[r2SCAN] Mo₄C₁₅O₃N₄Cl₈ [Amm2]: smallest principal plasma frequency ħω_p = 0.25 eV, plasma frequency anisotropy ωp,mid/ωp,max along the principal axes = 0.49, flat-surface absorptance averaged over the solar spectrum = 61 %, light transmittance τv of a layer of thickness 10 nm under daylight illumination = 92 %, plasmonic figure of merit −ε′/ε″ at 633 nm = 0.00, optical reflectance for 633 nm light = 33 %
[r2SCAN] LaCa₃O₄ [R-3m]: smallest principal plasma frequency ħω_p = 0.15 eV, plasma frequency anisotropy ωp,mid/ωp,max along the principal axes = 1, flat-surface absorptance averaged over the solar spectrum = 67 %, light transmittance τv of a layer of thickness 10 nm under daylight illumination = 69 %, plasmonic figure of merit −ε′/ε″ at 633 nm = 0.00, optical reflectance for 633 nm light = 15 %
[r2SCAN] NbSrO₃ [Imma]: smallest principal plasma frequency ħω_p = 4.65 eV, plasma frequency anisotropy ωp,mid/ωp,max along the principal axes = 0.99, flat-surface absorptance averaged over the solar spectrum = 37 %, light transmittance τv of a layer of thickness 10 nm under daylight illumination = 96 %, plasmonic figure of merit −ε′/ε″ at 633 nm = 3.18, optical reflectance for 633 nm light = 74 %
[r2SCAN] Cs2GeH3 [P3m1]: smallest principal plasma frequency ħω_p = 0.30 eV, plasma frequency anisotropy ωp,mid/ωp,max along the principal axes = 1, flat-surface absorptance averaged over the solar spectrum = 78 %, light transmittance τv of a layer of thickness 200 nm under daylight illumination = 36 %, plasmonic figure of merit −ε′/ε″ at 555 nm = 0.00, optical reflectance for 555 nm light = 2 %
[r2SCAN] ThNd₇B₄₈ [I4/mmm]: smallest principal plasma frequency ħω_p = 5.17 eV, plasma frequency anisotropy ωp,mid/ωp,max along the principal axes = 1, flat-surface absorptance averaged over the solar spectrum = 41 %, light transmittance τv of a layer of thickness 200 nm under daylight illumination = 6 %, plasmonic figure of merit −ε′/ε″ at 555 nm = 0.00, optical reflectance for 555 nm light = 11 %
[r2SCAN] Zr₇Al₂MgN₁₁ [Cm], wavelength: 555, thickness: 200: smallest principal plasma frequency ħω_p = 0.11 eV, optical reflectance for 555 nm light = 11 %, CIELAB red–green component = 6, C* (CIE L*C*h) = 21
[r2SCAN] NdCa₄O₅ [C2/m]: smallest principal plasma frequency ħω_p = 1.86 eV, plasma frequency anisotropy ωp,mid/ωp,max along the principal axes = 0.54, flat-surface absorptance averaged over the solar spectrum = 62 %, light transmittance τv of a layer of thickness 10 nm under daylight illumination = 89 %, plasmonic figure of merit −ε′/ε″ at 633 nm = 0.00, optical reflectance for 633 nm light = 38 %
[r2SCAN+rVV10] K4Ba3Bi7O21 [R3]: smallest principal plasma frequency ħω_p = 3.22 eV, plasma frequency anisotropy ωp,mid/ωp,max along the principal axes = 1, flat-surface absorptance averaged over the solar spectrum = 60 %, light transmittance τv of a layer of thickness 200 nm under daylight illumination = 9 %, plasmonic figure of merit −ε′/ε″ at 555 nm = 0.00, optical reflectance for 555 nm light = 10 %